| Formula | System | Functional | Remark | Log10 of the reaction probability per collision from the gas (300 °C, if the layer doesn't block it) |
|---|---|---|---|---|
| reaction Ru(C2H5)Cp(CO)2* → RuCp(CO)2* + C2H5* on Ru(0001) precovered with 3.1 C2H5 per nm² | cell cross-section 1.59 nm^2 | harmonic transition-state theory on optB88-vdW//rev-vdW-DF2 | the same calculation in rev-vdW-DF2 missed its lab check on clean surfaces' barriers; the barrier may be too high, as the path starts above the reactants' lowest state; any barrier to entering the layer is left out; may be too fast, as any rise to the separated fragments isn't counted | 0.0 |
| the reaction N2H4* → NH2NH* + H* on Mo(110) precovered with 1.1 C6H6 per nm² | 1.75 nm² cell | harmonic transition-state theory on r2SCAN+rVV10//rev-vdW-DF2 | the same calculation in rev-vdW-DF2 missed its lab check on clean surfaces' barriers; any barrier to entering the layer is left out | 0.0 |
| H abstraction from CH₃CH₂I* forming CH₂CH₂I* and H* on Rh(111) functionalized with 1.9 acac per nm² | 1.57 nm² cell, acac: acetylacetonate | harmonic transition-state theory on RPBE//rev-vdW-DF2 | any barrier to entering the layer is left out | -16.2 |